Simulation summary

Q: What does r2SCAN+rVV10 give for the reaction C6H5S* + H2O → PhSH + OH* at a full inhibitor layer of benzenethiol (bound by PhSH + OH* → C6H5S* + H2O; 4.2 per nm²) on amorphous HfO<sub>2</sub> with 6.7 OH per 100 Å² of surface (1.19 nm² cell) (remark: this method missed its lab check on layers' densities and losses; one patch of a glass that a learned potential made)?
A: The adsorbed-product state energy with respect to the isolated reactants is -0.75 eV, the reaction energy from the separated reactants to the separated products is 0.03 eV and the ΔE<sub>des</sub> (gaseous product) is 0.78 eV.

Task: estimate the DFT (r2SCAN) result for an O atom (bonded to 1 In and 2 Ga; 2.80 Å from the defect) at an O vacancy holding one H (charge +1; as H on metal; the missing O was bonded to 2 In and 1 Ga; nearest metals Ga at 1.8 Å, In at 2.3 Å, In at 2.7 Å, Zn at 3.2 Å and In at 3.5 Å) in amorphous InGaZnO<sub>4</sub> with a low mass density of 4.75 g cm⁻³ (remark: not checked against measurements; a learned potential made the glass; without the cell's charged background, about 0.2 eV higher per unit of positive charge; with the core hole its sign may differ).
Answer: ΔE<sub>B</sub>(O 1s, initial state) with respect to the pristine-film O average 0.29 eV and O 1s binding energy shift in the initial-state approximation, relative to the same atom without the defect 0.14 eV

Q: What does PBEsol on r2SCAN geometries give for interstitially incorporated Rh in amorphous Ta<sub>2</sub>N (relaxed from the largest voids, mean over sites) (remark: the same calculation in r2SCAN missed its lab check; a learned potential made the glass; other atoms move most in some hops; single hops understate the barrier to diffusion)?
A: The lowest barrier for a single hop is 1.71 eV and the E<sub>sol</sub> at the saddle point of the easiest hop, referenced to bulk Rh is 0.90 eV.

Q: What does DFT (r2SCAN) give for gallium mononitride in P6<sub>3</sub>mc (wurtzite structure, in shear on (11-20) along [0001], other stresses relaxed)?
A: The Ga-N bond length (most elongated bond of this type) under a shear strain of 0% is 1.949 Å, the Ga-N bond length (most elongated bond of this type) under a shear strain of 1.4% is 1.951 Å, the Ga-N bond length (most elongated bond of this type) under a shear strain of 3.5% is 1.955 Å, the Ga-N bond length (most elongated bond of this type) under a shear strain of 7% is 1.963 Å, the Ga-N bond length (most elongated bond of this type) under a shear strain of 10.5% is 1.973 Å and the Ga-N bond length (most elongated bond of this type) under a shear strain of 14% is 1.986 Å.